| Formula | Symmetry | Method | Remark | E_f [eV per atom] |
|---|---|---|---|---|
| C8NbTi4VW2 | C2/m | GGA-PBEsol | - | -0.6 |
| Ti2N2O | Cmc21 | HSE06 hybrid DFT | - | -2.0 |
| Rh2Sc7Se2 | Imm2 | PET-OMat-S (machine-learned potential) | - | -1.0 |
| Al4As3In4N2P3 | Cm | mBEEF | doubtful: it includes the strain energy of another functional's geometry | -0.4 |
| HgSe4Zn3 | P3m1 | HSE06 hybrid DFT | - | -0.7 |
| CdGa2MgPt4 | Cmmm | PET-MAD-S 1.6 (machine-learned potential) | - | -0.6 |
| Al4GaInP2Sb4 | Cm | MS-PBEl | - | -0.3 |
| CoTaV | P4/nbm | GGA-PBEsol | - | -0.2 |
| CrHf2N4Zr | Pmmm | PET-OMat-S (machine-learned potential) | - | -1.4 |
| GaS8Ti2V2 | Imm2 | SevenNet-l3i5 (machine-learned potential) | - | -1.1 |
| Ca4Ga2In2NP3 | I4mm | HSE06 hybrid DFT | doubtful: it includes the strain energy of another functional's geometry | -0.7 |
| Cu7GaSi2 | I4/mmm | r2SCAN+SOC | doubtful: it includes the strain energy of another functional's geometry | 0.0 |